[r2SCAN+rVV10] indium monoarsenide (P4₂/mnm, tetragonal): formation energy = -0.3 eV per atom; vs experimental value: InAs (F-43m): formation enthalpy -58.6 kJ/mol (298 K)
[optB86b-vdW] zirconium(IV) selenide (Fd3̄m, cubic): volume = 26 Å³ per atom
[DFT-HSE06] Re2Se3S (P-1): calculated least direct gap = 1.89 eV, calculated band gap with spin-orbit coupling = 1.73 eV, density = 7.67 g/cm³, energy above competing phases = -11 meV/atom
[r2SCAN+rVV10] CuSbAs₂ (P4̄m2, tetragonal): volume = 24 Å³ per atom